Calculations on Ta3Nb2VC6 [C2/m] with PET-OMat-S (machine-learned potential) yield a volume of 11.0 Å³/atom. With r2SCAN+rVV10, we obtain for a neutral Na vacancy (site 2 of 2) in Na2PbMnBr6 [R3] (30-atom cell) a net spin moment of the cell of 14 μB and a largest spin moment on one atom of 4.593 μB.